compound, system, functional, remark, energy relative to AbC AcA stacking [meV per unit cell], d_int (distance between the layers' facing atomic planes) [Å], potential step (top vacuum minus bottom vacuum) [mV], ω_shear (rigid layers) [cm⁻¹], rigid-layer compressional mode frequency [cm⁻¹], electron transfer from the bottom layer to the top layer [×10¹² cm⁻²]
an antiparallel bilayer of H-WTe2 on SnS2 in AbC BaB stacking, "sites lettered from the bottom, anions in capitals, strained to a common lattice", r2SCAN+rVV10, "not checked against measurements; rough, as the gap is nearly or fully closed", 25.29, 3.395, 188.4, 12.2, 25.9, -6.06